Task: estimate the GGA-PBE result for zinc-blende GaAs (+3% strain applied along the [110] axis).
Answer: energy relative to the unstrained structure 6.169 meV atom⁻¹ and tension-positive uniaxial stress 2.796 GPa